| crystal | symmetry | system | method | computed lowest direct bandgap [eV] |
|---|---|---|---|---|
| AgInTe2O8 | #12 | - | HSE03 | 1.792 |
| Ag3SiF7 | Cm | +4.5% biaxial strain in the (100) plane | DD-r2SCANH+SOC | 5.544 |